HSE06 predicts that Sc on the Ti site (ScTi) in TiZr<sub>2</sub>Si<sub>2</sub> (P4/mbm) (sublattice concentration 1/6) has a density of electronic states g(E) within roughly 0.4 eV on either side of the Fermi level of 0.633 states/eV per atom.

r²SCAN gives the (001) surface of Hf3CoGe2 (Pnma) (15.4 Å film) a surface energy of 1.9 J/m².

HSE06 predicts that Hg<sub>2</sub>Cd<sub>3</sub>S<sub>3</sub>Se<sub>2</sub> (C2) has a theoretical largest gap near E<sub>F</sub> of 1.146 eV and a theoretical HOMO-LUMO energy gap ΔE<sub>HL</sub> of 1.146 eV.

LDA gives S on the Si site (SSi) in hexagonal WSi<sub>2</sub> (P6<sub>2</sub>22) (16.7% S-doped) a theoretical HOMO-LUMO energy gap ΔE<sub>HL</sub> of 0.000 eV.

DD-r2SCANH gives S on the O site (SO) (site 2 of 3) in WBaO<sub>4</sub> (P2<sub>1</sub>/m) (sublattice concentration 1/16) a theoretical largest gap near E<sub>F</sub> of 4.378 eV and a theoretical HOMO-LUMO energy gap ΔE<sub>HL</sub> of 4.378 eV.

r2SCAN+SOC predicts that Sn on the Hf site (SnHf) in ordered Hf<sub>0.5</sub>Zr<sub>1.5</sub>N (Cmmm) (sublattice concentration 1/4) has a substitutional energy of 3.0 eV.

r²SCAN predicts that Zn<sub>6</sub>S<sub>3</sub>Se<sub>2</sub>Te (Cm) has a lattice constant a of 14.68 angstrom, a unit-cell edge length b of 3.963 angstrom and a c-axis lattice parameter of 9.440 angstrom.

GGA-PBEsol gives SnFeAg<sub>2</sub>S<sub>4</sub> (Fmm2) a maximum site-projected spin moment of 2.993 μ_B.

r2SCAN+SOC gives In on the Pd site (InPd) in Al<sub>6</sub>PdCa (P4/mmm) (sublattice concentration 1/4) (remark: doubtful: it includes the strain energy of another functional's geometry) a substitutional energy of 2.9 eV.

HSEsol gives Cl substituting for S (site 3 of 3) in Ba6PtS5 (C2/m) (1 in 15) a theoretical largest gap near E<sub>F</sub> of 3.021 eV, a total spin moment m<sub>s</sub> of the cell of 1 μ_B and a maximum site-projected spin moment of 0.026 μ_B.

r2SCAN+D4+SOC gives GaZnBa(010) (Pnma) (t<sub>film</sub> = 9.7 Å) a density of electronic states g(E) within roughly 0.2 eV on either side of the Fermi level of 0.454 states/eV per atom.

GGA-PBEsol gives Al<sub>11</sub>Cu(100) (C2/m) (t<sub>film</sub> = 21.7 Å) a surface energy of 0.9 J/m².

HSE06 predicts that a (010) film of NbW (about 11 Å thick ({100} on the underlying cubic axes), with Mo for the outermost W) has a theoretical band gap of 0.0 eV.

r2SCAN+rVV10 predicts that a sheet of NiI3 (R-3) (2 layers) (remark: doubtful: the cells may differ in a second way, such as a distortion that only some of them made, so their differences needn't come from the stated change) has a density of electronic states g(E) within roughly 0.2 eV on either side of the Fermi level of 0.755 states/eV per atom.

AM05 predicts that Zn on the Pd site (ZnPd) (next to 6 Hg and 3 La) in HgPdLa (P31m) (sublattice concentration 1/9) has a density of electronic states g(E) within roughly 0.4 eV on either side of the Fermi level of 0.687 states/eV per atom.

r2SCAN+SOC predicts that Sb on the Te site (SbTe) (site 4 of 4) in Zr<sub>3</sub>HfSe<sub>4</sub>Te<sub>4</sub> (Cm) (25% Sb-doped) has a density of electronic states g(E) within roughly 0.4 eV on either side of the Fermi level of 0.286 states/eV per atom.

LDA gives a neutral H monovacancy (VH) in HInO<sub>2</sub> (P2<sub>1</sub>3) (64-atom supercell) a total spin moment m<sub>s</sub> of the cell of 1 μ_B and a maximum site-projected spin moment of 0.535 μ_B.

PBE0 predicts that Bi on the Hf site (BiHf) in ZrHf<sub>2</sub>Ba<sub>3</sub>O<sub>9</sub> (P-3m1) (sublattice concentration 1/6) has a theoretical HOMO-LUMO energy gap ΔE<sub>HL</sub> of 2.038 eV, a total spin moment m<sub>s</sub> of the cell of 1 μ_B and a maximum site-projected spin moment of 0.194 μ_B.

LDA predicts that Ti<sub>2</sub>HfC(100) (Cmmm) (t<sub>film</sub> = 9.2 Å) has a work function φ of 4.2 eV.

r²SCAN predicts that In on the Ge site (InGe) in Co<sub>2</sub>Mg<sub>2</sub>Ge (P4/mbm) (12.5% In-doped) (remark: doubtful: the cells may be in different spin or electronic states, so their differences needn't come from the stated change) has a lattice constant a of 6.008 angstrom, a c-axis lattice parameter of 4.226 angstrom, an average distance from the dopant site to its 4 nearest neighbors of 2.576 angstrom and a relative change in volume per atom of 3.744 %.

r²SCAN predicts that NiCoIn<sub>2</sub>Sb<sub>2</sub> (R3m) has a lattice constant a of 4.364 angstrom, a c-axis lattice parameter of 21.42 angstrom, a theoretical density of 8.331 g/cm³, a mean nearest-neighbour distance of 2.658 angstrom and a smallest interatomic separation of 2.643 angstrom.

HISS predicts that Cl on the C site (ClC) (site 1 of 4) in ordered Ta<sub>0.875</sub>Nb<sub>0.125</sub>C (R-3m) (4.17% Cl-doped) has a density of electronic states g(E) within roughly 0.4 eV on either side of the Fermi level of 0.246 states/eV per atom.

r2SCAN+D3(BJ)-ATM gives Fr2RbLuF6 (Fm-3m) a CBM effective mass of 0.41 m_0.

HSE06 gives a neutral Ti antisite on the Ir site (TiIr) in IrTi<sub>3</sub> (Immm) (36-atom supercell, Ti-rich conditions) (remark: doubtful: it includes the strain energy of another functional's geometry) a formation energy E<sub>f</sub> of 0.5 eV.

HSE06 gives RhHfSi (Pnma) a theoretical band gap of 0.0 eV.

GGA-PBEsol gives Zn<sub>2</sub>RbCsP<sub>2</sub> (P-3m1) an average volume per atom of 26 Å^3/atom.

LDA gives Zn<sub>3</sub>NiZr<sub>4</sub>(110) (P4/mmm) (t<sub>film</sub> = 11.5 Å) a density of electronic states g(E) within roughly 0.2 eV on either side of the Fermi level of 1.082 states/eV per atom.

HSE06 gives Ru on the Rh site (RuRh) in RhP<sub>3</sub> (Im-3) (sublattice concentration 1/8) a substitutional energy of 0.5 eV.

HSE06 predicts that B substituting for C in Ta4NbC4 (I4/m) (1 in 16) (remark: doubtful: it includes the strain energy of another functional's geometry) has a substitutional energy of 0.2 eV.

HISS gives Zn substituting for Pt in RhPtSi (F-43m) (1 in 8) a density of electronic states g(E) within roughly 0.4 eV on either side of the Fermi level of 0.200 states/eV per atom.

WC gives Sr<sub>2</sub>Ba<sub>2</sub>Se<sub>3</sub>Te (Pmmm) (remark: doubtful: it includes the strain energy of another functional's geometry) a mixing enthalpy with respect to Pmmm Ba<sub>4</sub>Se<sub>3</sub>Te and Pmmm Sr<sub>4</sub>Se<sub>3</sub>Te of 31.74 meV/atom.

r²SCAN gives Ga<sub>6</sub>Ti<sub>10</sub>N (P-31m) a lattice constant a of 7.563 angstrom and a c-axis lattice parameter of 5.259 angstrom.